Computed values

N on O's site in amorphous InGaZnO4, at an O site originally bonded to Zn at 1.92 Å, Zn at 1.95 Å, In at 2.09 Å, Zn at 2.22 Å / DD-PBE0 (remark: a learned potential made the glass; not checked against measurements, and a related check on crystals missed; a single hole may be bound too weakly; one site in one model) / correlation energy U: 0.45 eV